Computed values

## amorphous In-Ga-Zn oxide (In:Ga:Zn = 2:1:3), Zn atom (bonded to 4 O at 1.93 to 1.97 Å), defect-free, quenched sample 5
LAK on r2SCAN geometries results
remark: such values missed their lab check; a learned potential made the glass; the sign means little, as η is near 1
C_Q(⁶⁷Zn): 12.6 MHz

## bare Cu(110), ordered monolayer of the carboxylic acid C13H26O2 (R-COOH → RCOO* + ½ H2, R = dodecyl), 3.72 molecules per nm², 1 per cell
optB88-vdW on rev-vdW-DF2 geometries results
remark: this kind of calculation missed its lab check; such changes were mostly too negative; noisy by about 0.05 eV; a thicker slab binds a little more weakly
work function change upon coating: -0.28 eV